First-principles data

[HSE06+D3] trigonal In2Mg2Se5 (P-3m1, #164): volume = 24.5 Å³ per atom
[r²SCAN+rVV10] monoclinic VSe2I2 (C2/m, #12): volume = 29.4 Å³ per atom